ordered Mg0.5Zn0.5Se (Pmc2_1), (110) surface plane, outermost layer MgZnSe2, subsurface MgZnSe2, from the bulk band edges / hybrid DFT (HSE06) / ionization potential: 6.6 eV
Ba2ZnTeO6 (R-3m), (0001) surface plane, outermost layer a half-occupied layer of Zn, subsurface Ba, from the bulk band edges / hybrid DFT (HSE06) / ionization potential: 5.7 eV
SbO(SO4) (P-1), (001) surface, ending in half a plane of Sb over O, from the bulk band edges / hybrid DFT (HSE06) / ionization potential: 7.4 eV
YAM (yttrium aluminium monoclinic), (011) surface plane, outermost layer a half-occupied layer of O, subsurface a half-occupied layer of O and Al, from the bulk band edges / hybrid DFT (HSE06) / ionization potential: 7.3 eV
BaAl4O7 (Pnma), (100) surface, ending in 2 O over BaAl2O, from the bulk band edges / DFT (r2SCAN) / ionization potential: 8.6 eV
NiWO4 (P2/c), (011) surface, ending in O over Ni, from the bulk band edges / hybrid DFT (HSE06) / ionization potential: 7.3 eV
ordered Cd0.5Zn0.5Te (Cm), (010) surface plane, outermost layer CdZnTe2, subsurface CdZnTe2, from the bulk band edges / hybrid DFT (HSE06) / ionization potential: 5.6 eV
In2TeS2 (I4_1md), (001) surface plane, outermost layer a half-occupied layer of In, subsurface 2 S, from the bulk band edges / r²SCAN+rVV10 / ionization potential: 6.1 eV
cubic perovskite rubidium nickel trifluoride, (110) surface plane, outermost layer a half-occupied layer of F, subsurface RbNiF, from the bulk band edges / r²SCAN+U / ionization potential: 8.3 eV
ordered CuGaSe0.5S1.5 (C2), (11-1) surface plane, outermost layer Cu, subsurface GaS2, from the bulk band edges / DFT (r2SCAN) / ionization potential: 5.3 eV
orthorhombic yttrium molybdate (Pbcn), (011) surface plane, outermost layer 2 O (out of 3 O), subsurface Mo (out of MoO), O (out of MoO), O, O, O, O, O (out of 3 O), O, Y2Mo2, 6 O, Y2Mo2, O, 3 O, O, O, O, O, MoO, MoO, O, O, O, O, 3 O and O, from the bulk band edges / hybrid DFT (HSE06) / ionization potential: 9.3 eV
CdGeAsP (I2_12_12_1), (001) surface plane, outermost layer a half-occupied layer of As, subsurface CdGe, from the bulk band edges / hybrid DFT (HSE06) / ionization potential: 5.4 eV